Within PET-MAD-S 1.6 (machine-learned potential), Ga2Al2AsSb3 (No. 8) is found to have a θD^el of 278.4 K.
Within HSE06, TaMn4Cd (No. 216) is found to have a density of states N(E) averaged over approximately EF ± 0.4 eV of 0.394 states/eV per atom, a DOS spin polarization near EF of -3.86 % and a largest single-site spin moment (m_max) of 3.574 Bohr magnetons.